Crystal; Space group; Theory; Result
Ti8Pt3Ag; P4/mmm; DFT (r2SCAN); "plasma frequency 4.12 eV; rms Fermi velocity 4.46 ×10⁵ m/s; resistivity times mean free path 13.5 ×10⁻¹⁶ Ω m²; lowest plasma frequency 2.20 eV; highest plasma frequency 4.80 eV; resistivity times mean free path along best axis 10.0 ×10⁻¹⁶ Ω m²"
BeVF₄; #63; r²SCAN+U; mean spins with what they induce (V) 3 μB